Simulation summary

Compound	Symmetry	Method	Shear modulus G [GPa]	E [GPa]
Y4As3Se	Pm-3m	DFT (r2SCAN)	58	141
Cu₃Sc₇Ge₄W₁₂S₄₂	P1, triclinic	DFT (r2SCAN)	24	63